Simulation summary

Q: What does DFT-r2SCAN give for MgCuAs2 [Fmmm]?
A: The 3d orbital population per Cu atom (occupied states) is 9.8, the occupied Cu 3d band centre relative to E_F is -3.16 eV, the 4s orbital population per As atom (occupied states) is 1.8, the occupied As 4s band centre relative to E_F is -10.90 eV, the 4p orbital population per As atom (occupied states) is 4.0 and the occupied As 4p band centre relative to E_F is -3.34 eV.

Q: What does r2SCAN shifted to the HSE06 gap give for KLa(CO3)2 [C2/c]?
A: The threshold energy for direct absorption of 1 per micrometer is 6.48 eV, the calculated absorption onset energy minus bandgap is 0.27 eV, the threshold energy for direct absorption of 10 per micrometer is 6.80 eV, the direct absorption coefficient at 589 nm is 0.00 per μm and the ideal solar conversion efficiency of a 0.5 micron thick PV cell without phonon-assisted absorption is 0.0 %.

Q: What does r2SCAN+rVV10 give for Tl3In3SnI8 [R-3m]?
A: The formation energy is -0.56 eV atom⁻¹.

Q: What does r2SCAN+U give for Mg30ZnMnO32 [P4/mmm]?
A: The manganese site moment is 4.20 μB.

Q: What does DFT-r2SCAN give for LaMgCuP2 [P3m1]?
A: The electron effective mass m* is 0.60 m_e.

Q: What does DFT-r2SCAN give for MnPt3Al [C2/c]?
A: The net magnetic moment μ is 0.00 μB per atom.

Task: estimate the DFT-r2SCAN result for NbPt5Al4 [Pmmm].
Answer: volume per atom 14.8 A^3/atom

Q: What does DFT-r2SCAN give for LiInSnF6 [P-31c]?
A: The average Bader volume of Li is 3.0 Å³, the average Bader volume of In is 11.3 Å³, the average Bader volume of Sn is 20.0 Å³ and the average Bader volume of F is 15.7 Å³.

Q: What does DFT-r2SCAN give for NaEuPt2P2 [P6_3/mmc]?
A: The J_s is 0.64 T and the DOS spin polarization at E_F is 39 %.

Task: estimate the DFT-r2SCAN result for Th [Fm-3m].
Answer: electronic density of states at the Fermi level N(E_F) 1.16 per eV per atom

Task: estimate the DFT-r2SCAN result for TiNi2B4 [Immm].
Answer: product of resistivity and electron mean free path along the least favourable axis 23.4 ×10⁻¹⁶ Ω m²

Task: estimate the r2SCAN+U result for VSbO2Br [P2_1/m].
Answer: magnitude of m_s(V) with SOC 2.25 μB